First-principles data

amorphous HfO2 with 6.7 OH per nm², C atom (bonded to H, N and 2 C; one of 2 alike) of intact adsorbed SiH3(NiPr2), coverage 0.84 per nm² by PBEsol ΔSCF on r2SCAN+rVV10 geometries (remark: its lab check passed, but had no case like this; one small patch, and a learned potential made the glass) → C 1s core ionization energy (relative to the vacuum level of the surface with no adsorbate, calibrated using one experimental peak) 290.53 eV
zinc-blende AlAs [F-43m], C on Al's site by r²SCAN → carbon Bader net charge at a total defect charge of +1 -0.76 e, carbon Bader net charge at a total defect charge of 0 -0.68 e, carbon Bader net charge at a total defect charge of -1 -0.57 e
bare (101) surface of anatase TiO₂, ordered monolayer of the carboxylic acid C12H24O2 (R-COOH → RCOO* + H*, R = undecyl, H* on a surface anion), grafting density 3.45 molecules/nm², 2 per simulation cell by rev-vdW-DF2 (remark: this kind of calculation missed its lab check; such tilts were far too large) → tail tilt ⟨θ⟩ from the surface normal 52.5 deg
α-gallium oxide [R-3c], In incorporated on the Ga sublattice, charge state 0, orientational average by r2SCAN + T-matrix and Boltzmann transport (remark: this method missed its lab check) → n_defect for a 10% reduction in κ_L at 300 K 2.2e+20 cm^-3
gaseous Rh(allyl)2⁺, singlet, cation of: bis(allyl)rhodium by ωB97X-D3(BJ) → shortest Rh–C bond length (central atom to ligand) 2.049 Å, maximum centre-to-ligand Rh–C distance 2.171 Å, allyl-Rh-allyl angle 136 degrees
the fcc Ir(111) / 11 atomic planes of Ta-terminated rock-salt TaN(111) / fcc Ir(111) junction, listed from the bottom up, matched at 4:3:4 surface cells, strained by up to 0.7%, each crystal's close-packed rows turned from the last one's by 30° then 30°, the two leads twinned by r2SCAN + Landauer transport (remark: this method missed its lab check on sharp joins of pure metals; an idealized interface) → Sharvin-corrected specific resistance 1.76 fΩ m², electron reflection coefficient R (mean) 76.8 %, ballistic Landauer conductance per unit area 0.4369 ×10¹⁵ S/m²
a-BN (sp²), reaction B-N + HF → B-F + H-N of one molecule with one B-N bond, single reaction site picked for a low TS: breaking bond 1.48 Å, first shell of attacked B 3 N, first shell of leaving N 3 B, angles to the bond at leaving atom 102° and 143° by PBE0-D3(BJ) on r2SCAN+rVV10 geometries (remark: the same calculation in r2SCAN+rVV10 missed its lab check on reaction energies; the glass is a bond-switching model; other bonds change too) → ΔE_rxn (vs. free molecule + empty glass, negative = favourable) -2.79 eV
isolated Rh atom on a suspended pristine 1H-NbS₂ monolayer, adatom at its binding site by rev-vdW-DF2 → Bader charge of Rh 0.10 e, μ_Rh (Hirshfeld) 0.00 μ_B, net spin magnetization 0 μ_B, shortest Rh-S distance 2.23 Å, shortest Rh-Nb distance 2.86 Å
one Mo atom on free-standing pristine graphene, at 4% biaxial tension by HSE06+rVV10 on r2SCAN+rVV10 geometries (remark: the same calculation in r2SCAN+rVV10 missed its lab check) → E_bind at the most favourable binding site, free-atom reference, positive when bound 0.43 eV, energy of the transition state for crossing the sheet, with the free atom as zero 4.78 eV
hexagonal lanthanum oxide [P-3m1], Mn incorporated on the La sublattice, net magnetization 3 μB (q = +1), 4 μB (q = 0), metastable geometry for q = 0 by DD-r2SCAN (remark: one charge is never the lowest (negative U); the host also self-traps holes; from an extrapolated curve; such barriers missed their lab check, and real ones can be far lower) → classical barrier for hole capture at charge state 0 (configuration-coordinate diagram) 0.06 eV
Pca2_1 ZrO₂ (001) slab in vacuum (6 cation layers), polar c axis, 1 O replaced by NH per 27 Å² cell on each surface, faces labeled by the as-cut polarization by HSE06 on r2SCAN+rVV10 geometries (remark: not checked against measurements) → energy of the parent bulk crystal relative to the bulk monoclinic (P21/c) phase 62.7 meV per cation
gas-phase electron–GeFCl collision process yielding the GeCl⁺ fragment ion, a neutral F atom and 2 free electrons by B2GP-PLYP-D3(BJ)//ωB97X-D3(BJ) (remark: not checked against measurements) → E_th (thermochemical, 0 K) 12.76 eV
bare Ru(0001), (1,3-cyclohexadiene)(p-cymene)ruthenium adsorbed on a full inhibitor layer of aniline (bound by aniline → C6H6N* + ½ H2; 1.9 per nm²), 1.57 nm² cell by rev-vdW-DF2//r2SCAN+rVV10 (remark: not checked against measurements) → non-dissociative adsorption energy (negative if bound) -0.99 eV
methylated amorphous SiO₂ with 2.8 Si-CH₃/nm² and 1.4 OH/nm² (model of SiOCH), reaction O-H* + Ru(EtCp)2 → O-Ru(EtCp)* + EtCpH (Ru(EtCp)2 = bis(ethylcyclopentadienyl)ruthenium) at a full inhibitor layer of (diethylamino)trimethylsilane (bound by SiMe3(NEt2) + H* → SiC3H9* + C4H11N; 0.7 per nm²), lateral cell area: 1.45 nm² by optB88-vdW//r2SCAN+rVV10 (remark: not checked against measurements; one patch of a glass that a learned potential made; the slab may have a lower form) → E_TS relative to the separated reactants 1.37 eV, transition-state energy relative to the adsorbed state 2.45 eV, change in transition-state energy on inhibition, inhibited minus uninhibited, most favourable site on each surface 0.56 eV, adsorbed-product state energy with respect to the isolated reactants 0.52 eV, reaction energy including product desorption, relative to the separated reactants 1.98 eV
SiH₃SiH₂SiH₂ on the Ni/Si-terminated NiSi(111) surface at an initial Si adatom coverage of 2.6 nm⁻², simulation cell of 1.16 nm² in the surface plane by rev-vdW-DF2 → shortest Si-Si bond length at the adsorbate/surface interface 2.35 Å, longest intra-adsorbate Si-H bond length 1.50 Å, d_max(Si-Si) within the adsorbate 2.36 Å
a-In–Ga–Zn–O with cation ratio In:Ga:Zn = 2:1:1, Zn atom (bonded to 4 O; 3.68 Å from the defect) at interstitial H (charge -1; as a hydroxyl; nearest metals Zn at 2.5 Å, Zn at 2.6 Å, In at 2.6 Å, In at 2.8 Å and Ga at 2.8 Å) by LAK on r2SCAN geometries (remark: such values missed their lab check; a learned potential made the glass; metals trap two of the electrons, and in HSE06 such forms are almost never as stable as charge +1; includes a lasting rearrangement of the glass) → ⁶⁷Zn C_Q -14.9 MHz